Formula  Space group  Case  Functional  Result
Sn5GaMg4  P4/mmm, tetragonal  +3% uniaxial strain parallel to [110]  r2SCAN+rVV10  electronic density of states near the Fermi level (within about 0.2 eV) 0.404 states/eV per atom; strain-induced change in total energy 0.908 meV/atom; stress along the uniaxial loading direction (positive for tension) 0.459 GPa
CoNi3Ge2  P4mm  +2.4% biaxial strain in the (001) plane  WC  electronic density of states near the Fermi level (within about 0.2 eV) 0.737 states/eV per atom
Al3CuAg2  P4/mmm, tetragonal  constrained to the Rh2CuAl3 lattice  vdW-DF3-opt1  electronic density of states near the Fermi level (within about 0.2 eV) 0.279 states/eV per atom
Nb  Pm-3n  -  r2SCAN  electronic density of states near the Fermi level (within about 0.2 eV) 1.357 states/eV per atom